Simulation summary

PBE0-D3(BJ) on r2SCAN+rVV10 geometries gives the reaction Si-CH3 + H2S → Si-SH + CH4 of one molecule with one Si-CH3 bond in amorphous SiCN:H with a hydrogen content of 39 at.% (simulation cell Si36N22C28H54) (attack at the Si of one SiN2C2 unit, 1.86 Å bond taken as typical, leaving C attached to 3 H and 1 Si at 110°, 111° and 112° to this bond) (remark: not checked against measurements; the glass is a bond-switching model) an insertion energy of the intact molecule from the gas phase to a site beside the bond in the empty glass of -0.31 eV. rev-vdW-DF2 on r2SCAN+rVV10 geometries predicts that the reaction Si-CH3 + HCl → Si-Cl + CH4 of one molecule with one Si-CH3 bond in organosilicate glass (SiCOH) with CH3/Si = 2/3 (Si27C18O45H54 model) (attack at the Si of one SiO3C1 unit, 1.84 Å bond taken as typical, leaving C attached to 3 H and 1 Si at 107°, 112° and 113° to this bond) (remark: not checked against measurements; the glass is a bond-switching model) has an insertion energy of the intact molecule from the gas phase to a site beside the bond in the empty glass of 0.06 eV. PBE0-D3(BJ) on r2SCAN+rVV10 geometries predicts that the reaction Si-OH + NH3 → Si-NH2 + H2O of one molecule with one Si-OH bond in amorphous SiO2 with one OH group to six Si (modelled as Si36O75H6) (at one 1.62 Å bond picked for a low product, with the attacked Si bonded to 4 O, and the leaving O to 1 H and 1 Si at an angle of 114° to the bond) (remark: not checked against measurements; the glass is a bond-switching model; other bonds change too) has an insertion energy of the intact molecule from the gas phase to a site beside the bond in the empty glass of -0.53 eV. rev-vdW-DF2 on r2SCAN+rVV10 geometries predicts that the reaction Ga-O + H2O → Ga-OH + H-O of one molecule with one Ga-O bond in amorphous-phase Ga2O3 (single site chosen for a low-energy product: bond length 1.79 Å, Ga under attack with 4 O neighbors, departing O with 2 Ga neighbors and a bond angle of 103°) (remark: not checked against measurements; a learned potential made the glass; other bonds change too; the search is unsure in glasses with a metal) has an insertion energy of the intact molecule from the gas phase to a site beside the bond in the empty glass of -0.81 eV. rev-vdW-DF2 on r2SCAN+rVV10 geometries predicts that the reaction Si-O + HCl → Si-Cl + H-O of one molecule with one Si-O bond in amorphous-phase SiO2 (one bond chosen as representative, 1.62 Å long, coordination 4 O at the attacked Si and 2 Si at the leaving O, angle at that O 142°) (remark: not checked against measurements; a learned potential made the glass) has an insertion energy of the intact molecule from the gas phase to a site beside the bond in the empty glass of -0.27 eV. PBE0-D3(BJ) on r2SCAN+rVV10 geometries gives the reaction Ta-O + H2 → Ta-H + H-O of one molecule with one Ta-O bond in amorphous Ta2O5 (at one 1.92 Å bond picked for a low transition state, with the attacked Ta bonded to 5 O, and the leaving O to 2 Ta at an angle of 132° to the bond) (remark: not checked against measurements; a learned potential made the glass; the search is unsure in glasses with a metal) an insertion energy of the intact molecule from the gas phase to a site beside the bond in the empty glass of 0.05 eV. r2SCAN on r2SCAN+rVV10 geometries predicts that the reaction Zr-O + H2O → Zr-OH + H-O of one molecule with one Zr-O bond in amorphous ZrO2 (at one 2.01 Å bond picked for a low transition state, with the attacked Zr bonded to 7 O, and the leaving O to 2 Zr at an angle of 150° to the bond) (remark: not checked against measurements; a learned potential made the glass; other bonds change too; the search is unsure in glasses with a metal) has an insertion energy of the intact molecule from the gas phase to a site beside the bond in the empty glass of -0.23 eV. rev-vdW-DF2 on r2SCAN+rVV10 geometries gives the reaction Hf-O + H2O → Hf-OH + H-O of one molecule with one Hf-O bond in amorphous-phase Hf2Si2O5N2 (single site chosen for a low-energy product: bond length 1.96 Å, Hf under attack with 6 O neighbors, departing O with 2 Hf neighbors and a bond angle of 147°) (remark: not checked against measurements; a learned potential made the glass; other bonds change too; the search is unsure in glasses with a metal) an insertion energy of the intact molecule from the gas phase to a site beside the bond in the empty glass of -1.63 eV. rev-vdW-DF2 on r2SCAN+rVV10 geometries gives the reaction Si-O + H2 → Si-H + H-O of one molecule with one Si-O bond in organosilicate glass (SiCOH) with CH3/Si = 1 (Si22C22O33H66 model) (attack on Si bonded to 2 O and 2 C, cleaving one typical 1.64 Å bond to O that bridges 2 Si at 149°) (remark: not checked against measurements; the glass is a bond-switching model) an insertion energy of the intact molecule from the gas phase to a site beside the bond in the empty glass of 0.04 eV. PBE0-D3(BJ) on r2SCAN+rVV10 geometries predicts that the reaction Hf-O + H2O → Hf-OH + H-O of one molecule with one Hf-O bond in amorphous-phase HfO2 (for one 2.2 Å Hf–O linkage taken as typical, its attacked Hf having 6 bonds to O and its outgoing O bridging 4 Hf at 99°, 102° and 105° to the linkage) (remark: not checked against measurements; a learned potential made the glass; other bonds change too; the search is unsure in glasses with a metal) has an insertion energy of the intact molecule from the gas phase to a site beside the bond in the empty glass of -1.20 eV. r2SCAN+rVV10 gives the reaction Si-C + H2 → Si-H + H-C of one molecule with one Si-C bond in hydrogenated amorphous SiC with 42 atomic percent hydrogen (simulated as Si40C44H60) (for a single Si–C bond of 1.88 Å chosen as representative, the attacked Si having 1 H and 3 C nearest neighbours and the leaving C having 2 H and 2 Si, at 108°, 111° and 112° to the bond) (remark: not checked against measurements; the glass is a bond-switching model) an insertion energy of the intact molecule from the gas phase to a site beside the bond in the empty glass of 0.20 eV. PBE0-D3(BJ) on r2SCAN+rVV10 geometries gives the reaction Si-H + NH3 → Si-NH2 + H2 of one molecule with one Si-H bond in amorphous SiCN:H with a hydrogen content of 21 at.% (simulation cell Si46N32C26H28) (attack at Si with 1 H, 2 N and 1 C nearest neighbors, breaking a typical 1.47 Å bond to H, itself attached to 1 Si) (remark: not checked against measurements; the glass is a bond-switching model; this glass's gap and easiest reactions may be those of defects) an insertion energy of the intact molecule from the gas phase to a site beside the bond in the empty glass of 0.19 eV. PBE0-D3(BJ) on r2SCAN+rVV10 geometries predicts that the reaction Ti-O + H2O → Ti-OH + H-O of one molecule with one Ti-O bond in amorphous-phase TiSi2O6 (for cleavage of one typical Ti–O bond of length 1.8 Å, Ti center bound to 5 O, departing O bound to 1 Si and 1 Ti, Ti–O–Si angle 123°) (remark: not checked against measurements; a learned potential made the glass; other bonds change too; the search is unsure in glasses with a metal) has an insertion energy of the intact molecule from the gas phase to a site beside the bond in the empty glass of -0.63 eV. r2SCAN+rVV10 gives the reaction Si-C + HCl → Si-Cl + H-C of one molecule with one Si-C bond in organosilicate glass (SiCOH) with CH2 as a quarter of its bridges (modelled as Si32C16O48H32) (at one 1.84 Å bond picked as typical, with the attacked Si bonded to 3 O and 1 C, and the leaving C to 2 H and 2 Si at angles of 105°, 106° and 132° to the bond) (remark: not checked against measurements; the glass is a bond-switching model) an insertion energy of the intact molecule from the gas phase to a site beside the bond in the empty glass of -0.36 eV. r2SCAN on r2SCAN+rVV10 geometries predicts that the reaction Si-O + HCl → Si-Cl + H-O of one molecule with one Si-O bond in amorphous-phase Si2N2O (attack on Si bonded to 3 O and 1 N, cleaving one typical 1.6 Å bond to O that bridges 2 Si at 145°) (remark: not checked against measurements; a learned potential made the glass) has an insertion energy of the intact molecule from the gas phase to a site beside the bond in the empty glass of 2.37 eV. r2SCAN+rVV10 gives the reaction Si-O + H2O → Si-OH + H-O of one molecule with one Si-O bond in P2O5-SiO2 glass with an atomic ratio Si:P of 8:1 (model composition Si32P4O74) (one bond chosen as representative, 1.62 Å long, coordination 4 O at the attacked Si and 2 Si at the leaving O, angle at that O 148°) (remark: not checked against measurements; the glass is a bond-switching model) an insertion energy of the intact molecule from the gas phase to a site beside the bond in the empty glass of -0.27 eV.